First-principles data

A Ga atom (neighbours O at 1.82, 1.86 and 1.87 Å; H at 1.60 Å; nearest metal Ga at 3.14 Å; 1.6 Å from the defect) at an O vacancy holding two H (charge 0; as two H on metals; the missing O was bonded to 1 In, 1 Ga and 1 Zn; nearest metals Ga at 1.8 Å, Zn at 2.2 Å, In at 2.3 Å, Zn at 2.8 Å and Ga at 3.6 Å) in amorphous InGaZnO4 (a-InGaZnO4) was studied in LAK ΔSCF on r2SCAN geometries (remark: not checked against measurements; a learned potential made the glass; includes a lasting rearrangement of the glass), where its EB(Ga 2p) − ⟨EB(Ga 2p, defect-free film)⟩ equals 0.28 eV.